Simulation summary

Lu2RhNi3 (R-3m) by DFT-LDA (remark: doubtful: it includes the strain energy of another functional's geometry) => ΔEf -0.59 eV/atom
Ca3Sc4O9 (R3) by rVV10 (remark: doubtful: it includes the strain energy of another functional's geometry) => ΔEf -3.51 eV/atom
CaRh2C2 (Fddd) by hybrid DFT (HSE06) => ΔEf 0.03 eV/atom
VRh3 (P63/mmc) by MACE-MPA-0 (machine-learned potential) => ΔEf -0.39 eV/atom
CaTa2O6 (P4/mmm) by MACE-MPA-0 (machine-learned potential) => ΔEf -3.15 eV/atom
Cs2CdBr (Cmcm) by PET-MAD-S 1.6 (machine-learned potential) => ΔEf -1.06 eV/atom
Y3ZrTi2N6 (C2/m) by DFT (PBEsol) => ΔEf -1.82 eV/atom
Mg2SiGePSb3 (P1) by DFT (PBEsol) => ΔEf -0.10 eV/atom
CaCu4P2 (R-3m) by hybrid DFT (HSE06) => ΔEf -0.50 eV/atom
Ba2Mg2TeSe3 (Pm) by DFT (r2SCAN) => ΔEf -1.68 eV/atom
In3AsSb2 (P3m1) by hybrid DFT (HSE06) => ΔEf -0.25 eV/atom
Po3TeSe8 (C2) by DFT (r2SCAN) (remark: doubtful: it includes the strain energy of another functional's geometry) => ΔEf -0.04 eV/atom
Ga2Sb2Te5Se (Cm) by HSE06+D3(BJ) => ΔEf -0.24 eV/atom
Ag3P (Pmmn) by r2SCAN-L => ΔEf 0.17 eV/atom
Pb2Zn2Se3Te (Pm) by DFT-LDA => ΔEf -0.45 eV/atom
VIrSi (F-43m) by hybrid DFT (HSE06) => ΔEf -0.83 eV/atom
CaHgO2 (R-3m) by DFT (r2SCAN) => ΔEf -1.92 eV/atom
BaCu4As2 (R-3m) by DFT (r2SCAN) => ΔEf -0.40 eV/atom
MgSc2Pd3 (P4/mmm) by hybrid DFT (HSE06) => ΔEf -1.00 eV/atom
InGa2PBi2 (I-4m2) by PET-OMat-S (machine-learned potential) => ΔEf 0.01 eV/atom
AgCuGa2Se2Te2 (C2) by SevenNet-l3i5 (machine-learned potential) => ΔEf -0.36 eV/atom
HfTaAg (P4/nmm) by DFT (PBEsol) => ΔEf -0.07 eV/atom
BiSbTe2Cl2 (Pm) by rVV10 => ΔEf -0.63 eV/atom
GaAlTeS (P3m1) by r2SCAN+D3(BJ) => ΔEf -0.66 eV/atom